Computed values

Compound, Case, Functional, Remark, "EB(Cl 2p3/2) (adsorbate-free surface E_vac = 0, calibrated to one experimental line) [eV]"
bare (11-20) face of 4H-SiC, "Cl atom (bonded to Si of the surface) of reacted SiCl4 (split into Cl3Si (on C and Si) and Cl (on Si)), coverage = 0.93/nm2", PBEsol ΔSCF on r²SCAN+rVV10 geometries, "its lab check passed, but had no case like this; other products may be lower", 204.24
"fluorinated wurtzite ZnO(10-10), with 11.9 F per nm²", "Cl atom (bonded to 2 Zn of the surface) of reacted BCl3 (split into BCl2 (on O) and Cl (on Zn)), coverage 0.75 per nm²", PBEsol ΔSCF on r²SCAN+rVV10 geometries, "its lab check passed, but had no case like this; the surface is metastable, as it has a lower form; other products may be lower", 205.64